DFT results

| formula | space group | case | functional | remark | net spin moment [μB/atom] | experiment |
|---|---|---|---|---|---|---|
| bcc Fe | No. 229 | - | WC | - | 2.07 | saturation moment per atom = 2.2 μB (bulk) |
| L10 MnNi | - | - | DFT-PBEsol | - | 2.21 | - |
| WMoCo6 | P-6m2 | -1% uniaxial strain along [0001] | DFT-PBE | - | 0.23 | - |
| half-Heusler MnNiSb | - | - | PW91 | - | 1.34 | saturation moment per atom = 1.33 μB (C1_b half-Heusler) |
| cubic MnPd | No. 221 | cell parameters taken from MnHg | PW91 | - | 0.00 | - |
| orthorhombic Fe6Si6Zr | No. 65 | ε_[1-100] = +1.5%, uniaxial | DFT-r2SCAN | - | 0.00 | - |
| MnAl2B6 | R-3m | - | DFT-PBEsol | - | 0.11 | - |
| cubic InLi2Nd | No. 225 | - | SCAN | not the ground state | 0.79 | - |